DFT results

silica [P4₁2₁2], α-cristobalite type, shear plane (011), shear direction [100], other stresses relaxed to zero; r²SCAN; interatomic distance of the most elongated Si-O neighbor pair at 0% applied shear strain 1.613 Å; interatomic distance of the most elongated Si-O neighbor pair at 1.4% applied shear strain 1.614 Å; interatomic distance of the most elongated Si-O neighbor pair at 3.5% applied shear strain 1.615 Å; interatomic distance of the most elongated Si-O neighbor pair at 7% applied shear strain 1.617 Å; interatomic distance of the most elongated Si-O neighbor pair at 10.5% applied shear strain 1.619 Å; interatomic distance of the most elongated Si-O neighbor pair at 14% applied shear strain 1.622 Å